Relaxed structures from a DFT study of these cases:
- C on Si's site with added H near the interface of SiO2 on 4H-SiC(11-20)
- C on Si's site near the interface of SiO2 on 4H-SiC(11-20)

They can include metastable forms and reference structures, such as a clean host or a free molecule. Learned potentials proposed many of the starting structures, and made any amorphous part.

A periodic cell (C81H5O57Si105, net moment 1 μB), relaxed in r2SCAN:
248
Lattice="10.6618 0 0 0 10.0772 0 0.455 0.5969 26.1351" pbc="T T T"
C 8.098 2.113 0.517
Si 2.798 0.162 0.624
C 2.817 2.083 0.586
C 6.411 9.521 0.606
Si 8.113 0.211 0.705
Si 4.567 5.192 0.72
C 4.549 7.081 0.655
C 10.047 7.22 0.727
Si 6.34 7.625 0.657
Si 1.012 2.632 0.761
Si 6.324 2.724 0.765
C 0.928 4.529 0.777
C 6.332 4.596 0.812
Si 9.917 5.35 0.779
C 1.081 9.512 0.752
Si 1.174 7.667 0.877
Si 9.016 2.725 2.132
Si 5.444 0.146 2.158
Si 0.121 0.166 2.221
Si 3.693 2.667 2.186
C 3.682 4.55 2.241
C 7.267 7.104 2.216
Si 3.715 7.71 2.247
Si 9.044 7.766 2.225
C 3.67 9.614 2.196
C 9.008 9.654 2.222
C 5.458 2.034 2.255
C 0.115 2.05 2.257
C 9.024 4.616 2.264
Si 1.908 5.158 2.287
Si 7.245 5.22 2.305
C 1.978 7.028 2.364
Si 2.799 0.159 3.75
C 2.792 2.052 3.743
C 8.132 2.079 3.717
C 6.354 9.607 3.721
Si 8.125 0.186 3.755
Si 1.01 2.671 3.793
Si 6.349 2.673 3.781
C 1.015 4.553 3.818
C 6.347 4.564 3.813
Si 4.575 5.191 3.785
Si 9.908 5.204 3.803
C 4.609 7.091 3.773
C 9.913 7.106 3.777
Si 1.034 7.71 3.82
Si 6.377 7.723 3.761
C 1.025 9.6 3.762
Si 0.133 0.154 5.309
Si 5.463 0.154 5.284
C 0.129 2.046 5.327
C 5.463 2.047 5.314
Si 3.684 2.67 5.299
Si 9.017 2.679 5.291
C 3.687 4.56 5.324
C 9.018 4.567 5.33
Si 1.912 5.189 5.342
Si 7.242 5.194 5.337
C 1.92 7.085 5.346
C 7.252 7.091 5.306
Si 3.698 7.711 5.31
Si 9.023 7.72 5.312
C 3.687 9.6 5.295
C 9.013 9.611 5.296
C 2.798 2.045 6.845
C 8.129 2.048 6.836
C 4.584 7.083 6.845
C 9.914 7.087 6.85
Si 6.359 7.709 6.841
C 6.352 9.597 6.83
Si 2.8 10.227 6.844
Si 8.129 10.231 6.839
Si 1.02 2.668 6.868
Si 6.35 2.668 6.854
C 1.025 4.557 6.877
C 6.355 4.557 6.873
Si 4.579 5.187 6.865
Si 9.911 5.191 6.862
Si 1.029 7.708 6.87
C 1.021 9.598 6.852
C 5.462 2.04 8.391
C 10.795 2.043 8.414
Si 3.684 2.662 8.394
Si 9.018 2.666 8.386
C 3.693 4.551 8.409
C 9.024 4.554 8.394
Si 1.919 5.184 8.415
Si 7.247 5.186 8.406
C 1.92 7.08 8.403
C 7.25 7.081 8.375
Si 3.695 7.702 8.382
Si 9.026 7.705 8.385
C 3.686 9.592 8.386
C 9.017 9.594 8.378
Si 5.462 10.223 8.377
Si 10.795 10.226 8.396
C 2.795 2.033 9.934
C 8.127 2.035 9.922
Si 6.349 2.66 9.932
Si 9.924 5.179 9.925
C 4.588 7.071 9.909
C 9.925 7.074 9.917
Si 1.033 7.701 9.938
Si 6.365 7.699 9.909
C 1.017 9.593 9.938
C 6.347 9.59 9.916
Si 2.795 10.217 9.934
Si 8.126 10.218 9.916
Si 1.022 2.662 9.966
C 1.039 4.55 9.958
C 6.359 4.546 9.955
Si 4.583 5.175 9.954
C 9.038 4.538 11.448
C 7.287 7.061 11.418
Si 3.697 7.685 11.438
C 9.014 9.586 11.449
C 5.456 2.049 11.471
C 10.789 2.046 11.53
Si 3.671 2.645 11.484
Si 9.015 2.651 11.463
C 3.709 4.528 11.511
Si 1.926 5.177 11.509
Si 7.272 5.177 11.479
C 1.924 7.074 11.473
Si 9.052 7.702 11.452
C 3.677 9.58 11.48
Si 5.451 10.213 11.464
Si 10.79 10.226 11.482
C 4.632 6.995 12.902
Si 6.383 7.634 12.934
C 2.762 2.019 13.009
C 8.082 1.989 12.978
Si 6.358 2.667 13.027
Si 9.899 5.196 12.979
C 9.95 7.074 12.996
Si 1.065 7.71 13.026
C 6.325 9.522 12.968
C 0.993 9.592 13.028
Si 2.769 10.209 13.033
Si 8.079 10.166 12.979
Si 1.018 2.689 13.105
C 1.05 4.582 13.077
C 6.46 4.604 13.121
Si 4.617 5.13 13.066
C 5.371 1.867 14.367
Si 8.882 2.732 14.44
C 8.81 4.644 14.446
C 7.251 5.254 14.395
C 7.254 6.891 14.446
Si 3.842 7.619 14.406
Si 8.98 7.606 14.507
C 3.723 9.456 14.509
C 8.949 9.47 14.469
Si 5.476 10.108 14.542
Si 10.654 10.175 14.516
C 10.636 2.021 14.6
Si 3.658 2.565 14.561
Si 1.942 5.281 14.635
C 2.055 7.159 14.558
C 3.736 4.479 14.676
H 8.457 9.855 15.369
O 6.566 4.866 15.594
H 2.926 2.036 15.727
O 4.768 7.146 15.712
O 0.816 4.997 15.782
O 6.252 9.304 15.767
O 3.085 9.403 15.847
Si 9.869 5.283 15.904
O 9.642 6.902 15.873
Si 6.321 7.657 15.937
O 0.567 9.457 15.865
O 8.353 2.309 15.97
O 10.919 2.37 16.02
Si 1.771 8.374 15.979
Si 5.024 4.484 16.087
H 6.195 2.614 16.487
O 5.31 2.957 16.67
Si 9.605 2.762 16.952
O 9.492 4.381 17.211
O 6.951 7.367 17.411
O 1.615 7.58 17.368
O 4.455 5.132 17.471
O 9.618 2.024 18.35
Si 7.134 8.078 18.878
O 8.542 8.894 18.939
Si 4.548 4.505 18.966
Si 1.663 7.865 18.957
O 5.812 8.988 19.051
O 3.825 3.086 19.193
O 3.189 8.289 19.219
O 0.529 8.965 19.308
O 6.099 4.369 19.383
O 3.974 0.575 19.58
Si 4.407 9.136 19.827
Si 9.288 2.125 19.927
O 1.393 6.557 19.877
O 3.803 5.534 19.951
Si 9.75 9.228 19.988
O 7.192 7.096 20.149
Si 3.338 1.904 20.164
O 1.722 1.975 20.217
O 7.746 2.5 20.152
O 9.608 0.669 20.499
O 10.187 3.213 20.705
Si 6.872 3.748 20.66
Si 2.468 5.784 20.822
Si 1.019 2.991 21.269
O 1.785 4.417 21.336
O 7.756 4.906 21.333
O 9.668 8.398 21.364
O 4.579 8.702 21.378
Si 7.163 6.379 21.597
O 3.722 1.955 21.736
O 5.849 3.309 21.803
O 2.984 6.681 22.077
O 5.638 6.405 22.152
Si 4.4 7.43 22.371
Si 4.996 2.263 22.659
O 1.028 2.331 22.759
O 8.087 7.017 22.759
Si 8.964 8.37 22.814
O 5.862 0.947 22.968
O 7.962 9.593 23.122
Si 7.154 0.674 23.907
O 8.051 2.03 23.923
O 4.433 7.953 23.897
O 10.126 8.301 23.946
O 4.525 2.907 24.05
O 10.03 3.761 24.036
Si 0.856 3.139 24.149
O 2.216 4.036 24.338
O 7.584 4.562 24.431
Si 8.633 3.301 24.739
Si 3.627 3.677 25.127
Si 3.967 8.364 25.375
Si 10.301 8.981 25.396
O 6.461 10.469 25.373
O 4.309 5.103 25.535
Si 7.764 5.793 25.502
O 7.449 7.417 25.465
O 0.97 9.953 25.523
O 3.87 10.001 25.486
O 9.15 10.116 25.521
O 0.762 2.452 25.62
H 6.008 2.882 25.738
O 9.375 5.644 25.676
O 2.48 7.745 25.694
H 1.91 5.526 26.043

A periodic cell (C81H5O57Si105, charge -1), relaxed in r2SCAN:
248
Lattice="10.6618 0 0 0 10.0772 0 0.455 0.5969 26.1351" pbc="T T T"
C 8.101 2.113 0.519
Si 2.801 0.161 0.626
C 2.822 2.083 0.584
C 6.415 9.52 0.611
Si 8.117 0.21 0.709
Si 4.571 5.193 0.725
C 4.553 7.082 0.657
C 10.051 7.22 0.727
Si 6.344 7.624 0.662
Si 1.016 2.631 0.762
Si 6.328 2.724 0.768
C 0.931 4.528 0.778
C 6.335 4.596 0.814
Si 9.92 5.35 0.782
C 1.085 9.512 0.753
Si 1.178 7.666 0.879
Si 9.02 2.723 2.136
Si 5.448 0.145 2.163
Si 0.125 0.164 2.223
Si 3.696 2.665 2.188
C 3.685 4.549 2.243
C 7.271 7.103 2.217
Si 9.049 7.765 2.228
C 3.673 9.614 2.196
C 9.012 9.652 2.224
C 0.119 2.049 2.256
C 5.461 2.033 2.254
C 9.027 4.615 2.265
Si 1.911 5.156 2.29
Si 7.249 5.218 2.309
Si 3.719 7.709 2.251
C 1.982 7.027 2.364
C 2.795 2.05 3.741
C 8.135 2.077 3.716
C 6.358 9.605 3.721
Si 2.802 0.157 3.754
Si 8.129 0.183 3.759
Si 1.013 2.669 3.796
Si 6.352 2.671 3.783
C 1.018 4.551 3.818
C 6.351 4.562 3.813
Si 4.579 5.189 3.79
Si 9.911 5.201 3.807
C 4.612 7.089 3.773
C 9.917 7.104 3.776
Si 1.038 7.708 3.823
Si 6.381 7.721 3.766
C 1.028 9.598 3.761
Si 0.137 0.151 5.313
Si 5.467 0.151 5.288
C 0.132 2.043 5.325
C 5.467 2.044 5.31
Si 3.687 2.667 5.302
Si 9.02 2.676 5.295
C 3.691 4.557 5.323
C 9.022 4.564 5.329
Si 1.916 5.186 5.346
Si 7.245 5.191 5.342
C 1.924 7.082 5.345
C 7.256 7.088 5.305
Si 3.702 7.708 5.315
Si 9.027 7.717 5.317
C 3.691 9.597 5.294
C 9.017 9.608 5.295
C 2.8 2.041 6.841
C 8.131 2.045 6.833
C 4.588 7.079 6.843
C 9.918 7.083 6.848
Si 6.363 7.706 6.846
C 6.355 9.594 6.827
Si 2.803 10.224 6.849
Si 8.132 10.227 6.844
Si 1.023 2.664 6.873
Si 6.352 2.664 6.856
C 1.028 4.553 6.876
C 6.358 4.554 6.871
Si 4.582 5.183 6.871
Si 9.914 5.187 6.868
Si 1.033 7.705 6.875
C 1.025 9.594 6.85
C 5.465 2.036 8.381
C 10.797 2.039 8.41
Si 3.688 2.657 8.398
Si 9.02 2.661 8.392
C 3.696 4.547 8.407
C 9.027 4.55 8.393
Si 1.922 5.179 8.42
Si 7.249 5.181 8.414
C 1.923 7.075 8.402
C 7.253 7.076 8.373
Si 3.699 7.699 8.388
Si 9.029 7.701 8.391
C 3.689 9.588 8.384
C 9.02 9.589 8.376
Si 5.466 10.22 8.383
Si 10.798 10.221 8.401
C 2.797 2.029 9.928
C 8.128 2.03 9.917
Si 6.348 2.653 9.936
Si 9.924 5.172 9.933
C 4.591 7.067 9.906
C 9.928 7.067 9.915
Si 1.036 7.697 9.944
Si 6.368 7.695 9.915
C 1.022 9.588 9.935
C 6.349 9.585 9.913
Si 2.8 10.215 9.941
Si 8.127 10.213 9.921
Si 1.024 2.655 9.971
C 1.041 4.544 9.956
C 6.362 4.541 9.951
Si 4.587 5.169 9.962
C 9.037 4.529 11.448
C 7.289 7.05 11.415
Si 3.702 7.683 11.443
C 9.019 9.578 11.445
C 5.466 2.048 11.456
C 10.788 2.041 11.524
Si 3.683 2.637 11.486
Si 9.009 2.64 11.472
C 3.712 4.523 11.509
Si 1.931 5.17 11.513
Si 7.267 5.163 11.493
C 1.927 7.068 11.471
Si 9.051 7.694 11.456
C 3.681 9.576 11.479
Si 5.457 10.218 11.475
Si 10.791 10.222 11.485
C 4.635 6.991 12.898
Si 6.385 7.635 12.934
C 2.763 2.019 12.997
C 8.08 1.978 12.976
Si 9.898 5.184 12.984
C 9.951 7.064 12.995
Si 1.067 7.704 13.029
C 6.333 9.512 12.964
C 0.996 9.586 13.024
Si 2.777 10.215 13.04
Si 8.076 10.159 12.98
Si 6.325 2.623 13.08
Si 1.029 2.681 13.102
C 1.05 4.576 13.074
C 6.456 4.589 13.121
Si 4.622 5.122 13.077
C 5.42 1.88 14.438
Si 8.875 2.712 14.448
C 8.807 4.629 14.45
C 7.236 5.242 14.401
C 7.252 6.883 14.443
Si 3.847 7.627 14.4
Si 3.718 2.532 14.544
Si 8.976 7.598 14.506
C 3.73 9.458 14.507
C 8.954 9.461 14.466
Si 5.479 10.172 14.533
Si 10.656 10.171 14.513
C 10.648 2.017 14.591
Si 1.957 5.268 14.633
C 2.058 7.153 14.555
C 3.738 4.472 14.674
H 8.453 9.849 15.36
O 6.552 4.865 15.595
H 2.93 2.031 15.689
O 4.767 7.152 15.703
O 6.252 9.303 15.745
O 0.821 4.998 15.776
Si 9.871 5.272 15.899
O 9.64 6.891 15.873
Si 6.315 7.669 15.919
O 0.568 9.45 15.862
O 3.086 9.395 15.851
O 8.402 2.278 15.982
O 0.295 2.367 16.006
Si 1.776 8.37 15.971
Si 5.014 4.474 16.111
H 5.68 2.392 16.242
Si 9.642 2.751 16.941
O 5.258 3.037 16.854
O 9.518 4.369 17.214
O 6.946 7.375 17.404
O 1.613 7.587 17.373
O 4.451 5.214 17.475
O 9.688 2.022 18.351
Si 4.544 4.546 18.946
Si 7.123 8.084 18.861
O 8.524 8.912 18.94
Si 1.647 7.89 18.953
O 5.798 8.986 19.053
O 3.801 3.144 19.233
O 3.159 8.349 19.237
O 0.507 8.985 19.301
O 6.085 4.421 19.406
O 4.014 0.617 19.604
Si 4.402 9.162 19.83
Si 9.3 2.141 19.907
O 3.799 5.578 19.947
O 1.383 6.589 19.891
Si 9.731 9.249 19.983
O 7.759 2.538 20.102
O 7.195 7.111 20.146
Si 3.346 1.936 20.173
O 1.727 1.975 20.229
O 9.582 0.685 20.507
Si 6.879 3.766 20.641
O 10.189 3.222 20.712
Si 2.466 5.805 20.816
Si 1.023 3.004 21.266
O 1.784 4.433 21.331
O 7.762 4.917 21.336
O 9.661 8.416 21.363
O 4.574 8.715 21.382
Si 7.163 6.389 21.587
O 3.719 1.986 21.753
O 5.885 3.291 21.8
O 2.98 6.689 22.086
O 5.639 6.415 22.151
Si 4.399 7.437 22.366
Si 5.006 2.274 22.659
O 1.032 2.343 22.759
O 8.085 7.024 22.757
Si 8.961 8.376 22.81
O 5.853 0.947 22.981
O 7.958 9.596 23.131
Si 7.15 0.677 23.912
O 8.05 2.031 23.928
O 4.438 7.955 23.898
O 10.124 8.305 23.945
O 10.033 3.764 24.043
O 4.544 2.928 24.051
Si 0.86 3.144 24.149
O 2.221 4.039 24.341
O 7.588 4.563 24.435
Si 8.635 3.301 24.743
Si 3.633 3.681 25.127
Si 3.972 8.363 25.375
Si 10.303 8.981 25.396
O 6.462 10.471 25.38
O 4.309 5.109 25.54
Si 7.767 5.794 25.505
O 7.452 7.418 25.467
O 0.973 9.952 25.522
O 3.872 10.001 25.487
O 9.153 10.117 25.524
O 0.768 2.452 25.619
H 6.013 2.884 25.739
O 9.378 5.646 25.679
O 2.484 7.746 25.694
H 1.913 5.526 26.045

A periodic cell (C81H5O57Si105, charge +1), relaxed in r2SCAN:
248
Lattice="10.6618 0 0 0 10.0772 0 0.455 0.5969 26.1351" pbc="T T T"
C 8.099 2.115 0.515
Si 2.798 0.161 0.618
C 2.818 2.083 0.584
C 4.545 7.081 0.649
C 6.41 9.521 0.606
Si 8.112 0.213 0.704
Si 4.567 5.191 0.713
C 10.043 7.223 0.731
Si 6.338 7.626 0.654
Si 1.014 2.637 0.763
Si 6.324 2.725 0.763
C 0.928 4.533 0.776
C 6.332 4.597 0.81
Si 9.916 5.353 0.776
C 1.08 9.516 0.753
Si 1.169 7.671 0.88
Si 9.016 2.731 2.13
Si 0.119 0.173 2.22
Si 5.442 0.152 2.157
Si 3.693 2.672 2.184
C 3.68 4.555 2.238
C 7.262 7.11 2.217
Si 3.713 7.715 2.243
Si 9.04 7.773 2.225
C 3.668 9.62 2.195
C 9.007 9.66 2.224
C 5.458 2.04 2.257
C 0.115 2.057 2.26
C 9.021 4.622 2.263
Si 1.906 5.164 2.284
Si 7.243 5.225 2.302
C 1.976 7.035 2.367
Si 2.796 0.169 3.748
C 2.791 2.061 3.747
C 8.13 2.089 3.72
C 6.351 9.617 3.725
Si 8.122 0.196 3.753
Si 1.008 2.681 3.793
Si 6.347 2.683 3.781
C 1.012 4.563 3.818
C 6.344 4.573 3.813
Si 4.572 5.2 3.779
Si 9.905 5.214 3.8
C 4.604 7.101 3.774
C 9.909 7.116 3.779
Si 1.03 7.72 3.818
Si 6.373 7.733 3.759
C 1.022 9.61 3.765
Si 0.13 0.168 5.307
Si 5.46 0.167 5.284
C 0.127 2.059 5.332
C 5.461 2.06 5.322
Si 3.682 2.683 5.3
Si 9.014 2.693 5.29
C 3.682 4.573 5.322
C 9.013 4.58 5.33
Si 1.908 5.203 5.336
Si 7.237 5.207 5.333
C 1.916 7.099 5.348
C 7.247 7.104 5.309
Si 3.693 7.724 5.305
Si 9.018 7.734 5.309
C 3.684 9.614 5.3
C 9.01 9.625 5.3
Si 2.796 0.168 6.845
Si 8.126 0.171 6.838
C 8.125 2.065 6.843
C 4.579 7.1 6.847
Si 6.354 7.726 6.837
C 6.348 9.615 6.838
C 2.795 2.062 6.858
Si 1.016 2.686 6.868
Si 6.346 2.684 6.859
C 1.018 4.574 6.876
C 6.348 4.573 6.873
Si 4.573 5.204 6.856
Si 9.904 5.208 6.857
C 9.909 7.104 6.852
Si 1.024 7.727 6.865
C 1.018 9.616 6.857
C 5.459 2.059 8.411
C 10.792 2.065 8.423
Si 3.681 2.683 8.404
Si 9.013 2.686 8.386
C 3.684 4.572 8.403
C 9.015 4.574 8.395
Si 1.91 5.207 8.403
Si 7.239 5.203 8.399
C 1.915 7.103 8.403
C 7.244 7.1 8.379
Si 3.689 7.726 8.375
Si 9.02 7.726 8.38
C 3.682 9.615 8.399
C 9.014 9.615 8.385
Si 5.46 10.243 8.381
Si 10.792 10.248 8.394
C 8.124 2.058 9.935
Si 4.571 5.2 9.932
Si 9.912 5.202 9.917
C 4.582 7.099 9.911
C 9.921 7.097 9.918
Si 1.027 7.73 9.927
Si 6.361 7.722 9.904
C 1.018 9.621 9.944
C 6.346 9.614 9.93
Si 2.793 10.249 9.941
Si 8.127 10.242 9.917
C 2.794 2.062 9.967
Si 1.02 2.691 9.966
Si 6.343 2.678 9.951
C 1.027 4.577 9.952
C 6.343 4.565 9.953
C 9.02 4.56 11.447
C 7.287 7.074 11.416
Si 3.688 7.731 11.422
Si 9.048 7.728 11.441
C 5.454 2.068 11.521
C 10.795 2.081 11.541
Si 3.676 2.675 11.518
Si 9.011 2.674 11.469
C 3.687 4.556 11.485
Si 1.903 5.214 11.487
Si 7.258 5.191 11.462
C 1.918 7.112 11.473
C 3.675 9.624 11.506
C 9.024 9.613 11.455
Si 5.455 10.235 11.476
Si 10.797 10.263 11.48
C 4.637 7.039 12.886
Si 6.393 7.653 12.919
C 8.084 2.011 12.994
Si 4.59 5.179 12.988
Si 9.864 5.227 12.969
C 9.945 7.107 12.994
Si 1.049 7.777 13.001
C 6.352 9.524 12.972
C 1.004 9.651 13.039
Si 8.098 10.19 12.98
C 2.804 2.085 13.108
Si 1.007 2.726 13.114
Si 6.351 2.676 13.071
C 1.01 4.627 13.055
C 6.432 4.621 13.111
Si 2.792 10.262 13.076
C 7.227 5.255 14.369
C 7.252 6.881 14.437
Si 3.807 7.648 14.353
Si 8.891 2.76 14.455
C 8.772 4.669 14.455
C 2.026 7.253 14.546
Si 8.985 7.632 14.5
C 8.955 9.495 14.486
Si 10.657 10.222 14.526
C 10.638 2.065 14.614
C 3.629 4.687 14.579
Si 1.851 5.4 14.569
C 3.777 9.478 14.557
Si 5.558 10.054 14.563
C 5.78 1.826 14.715
Si 3.331 2.839 14.75
H 6.639 1.98 15.367
H 8.469 9.882 15.389
O 4.66 2.263 15.493
O 6.443 4.854 15.559
H 2.279 2.659 15.748
O 0.783 5.065 15.749
O 4.794 6.93 15.742
O 6.228 9.182 15.807
Si 4.846 5.153 15.872
Si 9.834 5.32 15.913
O 9.615 6.942 15.884
O 3.151 9.399 15.899
O 0.609 9.547 15.882
O 8.395 2.337 15.988
O 10.913 2.405 16.032
Si 6.418 7.584 15.968
Si 1.778 8.437 15.995
Si 9.614 2.797 16.983
O 9.496 4.419 17.225
O 1.625 7.586 17.345
O 4.496 4.8 17.378
O 6.978 7.255 17.445
O 9.632 2.05 18.369
Si 4.59 4.35 18.94
Si 7.165 8.011 18.913
O 8.579 8.811 18.937
Si 1.689 7.799 18.953
O 5.835 8.919 19.026
O 3.902 2.926 19.168
O 3.238 8.152 19.202
O 6.144 4.289 19.344
O 0.57 8.9 19.331
O 3.928 0.45 19.565
O 3.81 5.421 19.84
O 1.412 6.461 19.822
Si 4.43 9.038 19.818
Si 9.306 2.088 19.952
Si 9.781 9.169 19.997
Si 3.343 1.792 20.169
O 1.733 1.917 20.212
O 7.761 2.435 20.2
O 7.198 7.042 20.183
O 9.638 0.617 20.471
O 10.208 3.166 20.735
Si 6.881 3.693 20.666
Si 2.505 5.701 20.763
Si 1.046 2.933 21.28
O 1.838 4.344 21.307
O 7.759 4.85 21.347
O 9.675 8.354 21.374
O 4.627 8.63 21.366
Si 7.18 6.322 21.637
O 3.732 1.85 21.734
O 5.797 3.284 21.762
O 3.026 6.61 22
O 5.656 6.343 22.188
Si 4.416 7.371 22.372
Si 4.992 2.225 22.657
O 1.055 2.297 22.776
O 8.108 6.978 22.78
Si 8.973 8.342 22.828
O 5.886 0.932 22.963
O 7.969 9.568 23.121
Si 7.173 0.66 23.91
O 8.064 2.02 23.919
O 4.396 7.92 23.886
O 4.513 2.89 24.034
O 10.037 3.749 24.023
O 10.138 8.291 23.954
Si 0.862 3.128 24.153
O 2.217 4.032 24.337
O 7.589 4.556 24.429
Si 8.64 3.295 24.735
Si 3.629 3.67 25.121
Si 3.957 8.356 25.37
Si 10.301 8.982 25.4
O 6.464 10.465 25.371
O 4.316 5.096 25.526
Si 7.768 5.79 25.499
O 7.451 7.415 25.464
O 0.966 9.956 25.526
O 3.866 9.994 25.479
O 9.144 10.113 25.519
O 0.76 2.453 25.628
H 6.005 2.878 25.738
O 9.379 5.64 25.672
O 2.471 7.743 25.697
H 1.91 5.528 26.041

A periodic cell (C81H5O57Si105, charge -1), relaxed in r2SCAN:
248
Lattice="10.6618 0 0 0 10.0772 0 0.455 0.5969 26.1351" pbc="T T T"
C 8.099 2.113 0.517
Si 2.798 0.162 0.627
C 2.814 2.083 0.589
C 6.413 9.519 0.606
Si 8.114 0.21 0.707
Si 4.568 5.191 0.721
C 4.55 7.081 0.654
C 10.049 7.22 0.726
Si 6.342 7.623 0.66
Si 1.01 2.631 0.761
Si 6.325 2.723 0.766
C 0.927 4.528 0.776
C 6.333 4.595 0.812
Si 9.917 5.349 0.781
C 1.082 9.512 0.754
Si 1.176 7.667 0.877
Si 9.015 2.723 2.135
Si 5.444 0.144 2.159
Si 0.12 0.164 2.223
Si 3.692 2.665 2.189
C 3.682 4.548 2.239
C 7.268 7.102 2.215
Si 3.716 7.708 2.249
Si 9.045 7.765 2.227
C 3.67 9.613 2.195
C 9.008 9.652 2.222
C 0.114 2.048 2.254
C 5.457 2.033 2.252
C 9.023 4.614 2.263
Si 1.907 5.156 2.288
Si 7.245 5.217 2.307
C 1.979 7.026 2.362
C 2.791 2.049 3.74
C 8.13 2.076 3.715
C 6.353 9.605 3.718
Si 2.798 0.157 3.753
Si 8.125 0.183 3.757
Si 1.008 2.668 3.795
Si 6.347 2.67 3.783
C 1.013 4.55 3.815
C 6.346 4.561 3.81
Si 4.574 5.188 3.787
Si 9.906 5.201 3.806
C 4.608 7.089 3.771
C 9.912 7.103 3.775
Si 1.033 7.707 3.821
Si 6.377 7.721 3.763
C 1.024 9.598 3.76
Si 0.132 0.151 5.312
Si 5.462 0.15 5.286
C 0.127 2.042 5.323
C 5.461 2.043 5.31
Si 3.682 2.666 5.302
Si 9.014 2.676 5.294
C 3.685 4.557 5.319
C 9.016 4.563 5.327
Si 1.91 5.185 5.344
Si 7.239 5.19 5.34
C 1.919 7.082 5.342
C 7.25 7.087 5.303
Si 3.696 7.707 5.312
Si 9.022 7.716 5.315
C 3.685 9.597 5.292
C 9.011 9.608 5.293
C 2.796 2.041 6.841
C 8.126 2.044 6.833
C 4.581 7.079 6.84
C 9.911 7.083 6.846
Si 6.356 7.704 6.843
C 1.019 9.594 6.848
C 6.35 9.593 6.824
Si 2.798 10.224 6.847
Si 8.127 10.227 6.842
Si 1.018 2.664 6.873
Si 6.347 2.663 6.858
C 1.02 4.553 6.872
C 6.35 4.553 6.868
Si 4.575 5.183 6.866
Si 9.907 5.186 6.866
Si 1.027 7.705 6.872
C 5.46 2.034 8.387
C 10.792 2.039 8.411
Si 3.68 2.657 8.402
Si 9.016 2.66 8.391
C 3.687 4.547 8.399
C 9.018 4.549 8.39
Si 1.913 5.179 8.416
Si 7.24 5.178 8.411
C 1.915 7.076 8.398
C 7.246 7.073 8.37
Si 3.691 7.699 8.383
Si 9.021 7.7 8.388
C 3.682 9.588 8.382
C 9.015 9.589 8.373
Si 5.459 10.218 8.378
Si 10.793 10.223 8.399
C 2.796 2.032 9.932
C 8.127 2.029 9.92
Si 6.343 2.649 9.941
C 1.029 4.546 9.949
C 6.348 4.537 9.949
Si 9.915 5.172 9.929
C 4.582 7.067 9.901
C 9.92 7.068 9.912
Si 1.028 7.699 9.939
Si 6.359 7.691 9.91
C 1.015 9.59 9.933
C 6.346 9.581 9.906
Si 2.793 10.221 9.94
Si 8.124 10.213 9.918
Si 1.024 2.656 9.975
Si 4.572 5.167 9.954
C 9.022 4.528 11.443
C 7.282 7.044 11.411
Si 3.688 7.69 11.435
C 9.015 9.579 11.443
C 5.454 2.035 11.467
C 10.8 2.046 11.535
Si 3.664 2.635 11.522
Si 9.022 2.641 11.47
C 3.694 4.524 11.49
Si 1.914 5.173 11.505
Si 7.253 5.159 11.488
C 1.915 7.073 11.466
Si 9.043 7.693 11.452
C 3.671 9.58 11.475
Si 5.445 10.204 11.457
Si 10.792 10.23 11.487
C 4.624 6.995 12.881
Si 6.371 7.618 12.926
C 6.328 9.497 12.945
C 8.082 1.98 12.971
Si 6.332 2.629 13.033
Si 9.878 5.183 12.978
C 9.938 7.066 12.992
Si 1.054 7.721 13.021
C 0.994 9.599 13.025
Si 8.075 10.158 12.973
Si 2.777 10.256 13.045
C 2.822 2.039 13.053
Si 1.083 2.679 13.127
C 1.023 4.581 13.059
C 6.424 4.58 13.118
Si 4.577 5.128 13.053
Si 8.889 2.716 14.438
C 7.195 5.216 14.409
C 7.229 6.864 14.448
Si 3.827 7.614 14.386
C 5.512 1.853 14.491
C 8.78 4.626 14.45
C 2.031 7.175 14.543
Si 8.96 7.591 14.503
C 3.728 9.445 14.489
C 8.945 9.459 14.465
Si 5.479 10.096 14.509
Si 10.653 10.177 14.514
C 10.652 2.022 14.6
C 3.664 4.58 14.62
Si 1.914 5.296 14.594
Si 3.798 2.604 14.92
H 6.122 2.137 15.352
H 8.448 9.85 15.359
H 2.726 1.843 15.592
O 6.477 4.816 15.596
O 4.754 7.145 15.702
O 6.248 9.288 15.742
O 0.795 5.005 15.754
O 3.099 9.389 15.841
Si 9.849 5.272 15.894
O 9.618 6.893 15.874
Si 6.309 7.65 15.924
O 0.568 9.463 15.867
O 8.382 2.28 15.965
O 10.931 2.365 16.026
Si 1.774 8.382 15.96
Si 4.865 4.61 16.078
O 4.534 3.083 16.46
Si 9.61 2.754 16.944
O 9.494 4.373 17.211
O 6.958 7.384 17.403
O 1.633 7.586 17.357
O 4.627 5.307 17.55
O 9.613 2.03 18.356
Si 1.691 7.872 18.938
Si 7.15 8.083 18.865
O 8.559 8.899 18.945
Si 4.612 4.558 18.978
O 5.838 9.002 19.068
O 3.86 3.148 19.204
O 3.207 8.324 19.213
O 0.55 8.958 19.308
O 6.148 4.347 19.424
O 4.016 0.61 19.574
Si 4.427 9.164 19.821
Si 9.316 2.126 19.933
O 1.44 6.56 19.865
O 3.865 5.559 20.002
Si 9.773 9.232 19.983
Si 3.378 1.946 20.141
O 7.212 7.094 20.139
O 1.76 2.001 20.204
O 7.78 2.483 20.228
O 9.655 0.672 20.502
O 10.219 3.223 20.698
Si 6.911 3.743 20.705
Si 2.505 5.799 20.827
Si 1.052 3.008 21.258
O 1.812 4.436 21.343
O 7.787 4.919 21.361
O 9.687 8.404 21.364
O 4.583 8.728 21.378
Si 7.18 6.392 21.591
O 3.752 1.988 21.721
O 5.894 3.329 21.866
O 2.993 6.705 22.091
O 5.656 6.433 22.154
Si 4.413 7.453 22.367
Si 5.01 2.27 22.668
O 1.05 2.344 22.751
O 8.097 7.032 22.76
Si 8.979 8.379 22.808
O 5.864 0.943 22.972
O 7.977 9.604 23.118
Si 7.159 0.675 23.906
O 8.053 2.031 23.927
O 4.447 7.969 23.899
O 10.136 8.307 23.945
O 10.034 3.759 24.033
O 4.516 2.887 24.064
Si 0.863 3.143 24.142
O 2.218 4.045 24.343
O 7.588 4.563 24.433
Si 8.637 3.302 24.741
Si 3.626 3.675 25.132
Si 3.972 8.368 25.375
Si 10.304 8.982 25.397
O 6.465 10.464 25.371
O 4.313 5.101 25.534
Si 7.766 5.793 25.503
O 7.451 7.417 25.466
O 0.972 9.954 25.523
O 3.871 10.005 25.489
O 9.152 10.116 25.522
O 0.767 2.453 25.614
H 6.012 2.882 25.736
O 9.377 5.643 25.675
O 2.484 7.749 25.691
H 1.909 5.525 26.043
